| crystal | symmetry | theory | cell volume per atom [Å³/atom] |
|---|---|---|---|
| C$_{13}$H$_{12}$Cl$_2$FeN$_3$O$_3$ | P-1 | r2SCAN+rVV10 | 10.5 |
| CuGeHo | P6$_3$/mmc | r2SCAN meta-GGA | 18.7 |